{"compound": "amorphous HfO2 film surface with an areal OH density of 6.7/nm²", "system": "reaction O-H* + MoO2Cl2 → O-MoO2Cl* + HCl at a full inhibitor layer of 3-hexyne (bound by hexyne + H* → C6H11*; 2.5 per nm²), A = 1.19 nm², P = 10 Pa", "method": "transition-state theory on rev-vdW-DF2//r2SCAN+rVV10", "remark": "not checked against measurements; an unconfirmed saddle; one patch of a glass that a learned potential made; with estimated vibrations", "log10 of the net rate per site in s⁻¹, ignoring competing reactions (250 °C)": -4.6, "log10 of the net rate per site in s⁻¹, ignoring competing reactions (400 °C)": -3.8, "log10 of the net rate per site in s⁻¹, ignoring competing reactions (550 °C)": -3.2}
{"compound": "bare Ru(0001) slab", "system": "reaction HfCl4 → HfCl3* + Cl* at a full inhibitor layer of (dimethylamino)trimethylsilane (bound by SiMe3(NMe2) → SiC5H14N* + ½ H2; 1.9 per nm²), less one molecule per cell,, A = 1.57 nm², P = 10 Pa", "method": "transition-state theory on optB88-vdW//r2SCAN+rVV10", "remark": "not checked against measurements; the product can fall back, so it assumes a further step that takes 1 s; with estimated vibrations", "log10 of the net rate per site in s⁻¹, ignoring competing reactions (150 °C)": -3.5, "log10 of the net rate per site in s⁻¹, ignoring competing reactions (250 °C)": -2.7, "log10 of the net rate per site in s⁻¹, ignoring competing reactions (350 °C)": -2.2}